Simulation summary

HSE06 gives the V_Si–C_Si pair in alpha-quartz SiO₂ (charge -3, spin 1/2, about C1 symmetry, nucleus: O with 1 Si at 1.58 Å, 2.26 Å from the atom with the most spin) (remark: HSE06, which gave the structure, may spread the hole too far) a PAW-sphere p spin population of the atom of 0.290 electrons. r²SCAN+rVV10 gives a rutile cell of 8 TiO₂ formula units in which zirconium replaces 1 of the titanium atoms ((110) film clamped to the lattice of RuO2, space group P1) (remark: not checked against measurements; functionals give different space groups; for one orientation of the dopants) an average Ti bond length of 1.960 angstrom, a shortest Ti–ligand distance of 1.870 angstrom, an ECoN(Ti) of 5.9, a maximum displacement d_max of Ti from its ideal site of 0.13 angstrom, an average Zr bond length of 2.064 angstrom and a shortest Zr–ligand distance of 2.009 angstrom. HSE06 predicts that orthorhombic YNiAl₄ (Cmcm) (r2SCAN structure, axes a < c < b) has a ballistic conductance per unit area across the (111) plane of 0.527 ×10¹⁵ S/m². r2SCAN gives polar orthorhombic (Pca21) HfO2 with uncompensated vacancies on 1.56% of the O sites (clamped to the polar phase's (111) plane at +2% biaxial strain, in its own lowest orientation, Hf32O63 cell) (remark: not checked against measurements) a calculated bandgap (counting any defect levels) of 2.0 eV. transition-state theory on HSE06-D3(BJ)//r²SCAN+rVV10 predicts that the reaction O-H* + Hf(NMe2)4 → O-Hf(NMe2)3* + HNMe2 (Hf(NMe2)4 = tetrakis(dimethylamido)hafnium) at a full inhibitor layer of butanethiol (bound by BuSH + OH* → C4H9S* + H2O; 3.3 per nm²) on amorphous HfO2 with 6.7 OH per nm² (1.19 nm² cell, gas at 10 Pa) (remark: not checked against measurements; no saddle was found; one patch of a glass that a learned potential made; the products lie above the transition state; with estimated vibrations) has a log10 of the reactive sticking coefficient at 250 °C of -7.5. transition-state theory on rev-vdW-DF2//r²SCAN+rVV10 predicts that the reaction pyridine → C5H4N* + H* (by C-H scission, on the surface's metal atoms) on bare TiN(100) (1.16 nm² cell, gas at 10 Pa) (remark: this method missed its lab check on sticking probabilities; assumes that the H is carried off; its electronic state is in doubt) has a log10 of the net rate per site in s⁻¹ at 150 °C, for this reaction in the absence of competing ones of -1.3, a log10 of the net rate per site in s⁻¹ at 250 °C, for this reaction in the absence of competing ones of -1.0, a log10 of the net rate per site in s⁻¹ at 350 °C, for this reaction in the absence of competing ones of -0.8 and a log10 of the net rate per site in s⁻¹ at 450 °C, for this reaction in the absence of competing ones of -0.6. r2SCAN gives Co at the (101̄1)[12̄10] symmetric tilt grain boundary in hcp Ru (substituting for Ru, 1.52 solute atoms per nm²) (remark: the functionals differ on the solute's moment) a local magnetic moment on the Co solute of 1.49 Bohr magnetons. PBEsol on r²SCAN geometries predicts that Cl on N's site (in the electrode's outer plane; nearest its centre are Cl at 0.0 Å, Ti at 2.4 Å and Ti at 2.4 Å) in a stack of amorphous HfO2 between TiN(001) electrodes with 5.2 more O per nm² (remark: atoms' shifts narrowly missed their lab check; one small model of the interface; the stack has a lower, rebuilt form; includes a wider rearrangement of the stack; atoms move off their sites) has a change in O 1s binding energy on introducing the defect (initial-state model, single-atom value, highest among 3 kinds of site 2.8 Å from the defect centre) of 0.36 eV, a defect-induced Hf 4f BE shift in the initial-state approximation (one atom, 2.9 Å from the defect center) of 0.04 eV, a defect-induced initial-state N 1s binding-energy shift for one atom 3.0 Å from the defect center (lower-valued of 2 site types at that distance) of -0.27 eV, a defect-induced N 1s core-level binding energy shift (initial-state approximation, single atom at 3.0 Å from the defect centre, higher-valued of 2 groups there) of -0.04 eV, a defect-induced O 1s BE shift in the initial-state approximation (one atom, 3.1 Å from the defect center) of 0.12 eV and a defect-induced initial-state N 1s binding-energy shift for one atom 3.1 Å from the defect center (lower-valued of 2 site types at that distance) of -0.22 eV.